Simulation summary

formula  space group  theory  E_mix (ref. RuSe2 and IrSe2, both Pa-3) [meV/atom]
Ir3RuSe8  R-3, no. 148  GGA-PBEsol  1.584